[transition-state theory on rev-vdW-DF2//r2SCAN+rVV10] amorphous HfO2 with 6.7 OH per nm², reaction O-H* + HfCl4 → O-HfCl3* + HCl at a full inhibitor layer of 2,2,6,6-tetramethyl-3,5-heptanedione (enol) (bound by Hthd + OH* → C11H19O2* + H2O; 1.7 per nm²), 1.19 nm² cell, gas at 10 Pa (remark: not checked against measurements; a surface atom is drawn up, over an unknown barrier; an unconfirmed saddle; one patch of a glass that a learned potential made; with estimated vibrations): log10 of the net turnover frequency in s⁻¹ at 150 °C, neglecting competing reactions = -9.2, log10 of the net turnover frequency in s⁻¹ at 250 °C, neglecting competing reactions = -7.7, log10 of the net turnover frequency in s⁻¹ at 350 °C, neglecting competing reactions = -6.7
[r2SCAN+rVV10 on r2SCAN geometries] bare GaN(10-10), recoil ejection of N from the surface, kick 50° from the outward normal at a random open azimuth to the N atom, which has 3 N-Ga bonds to the surface and is outermost, 0.99 nm² cell at 0 K (remark: not checked against measurements): E_removal (neutral N to infinite separation, unrelaxed) = 6.99 eV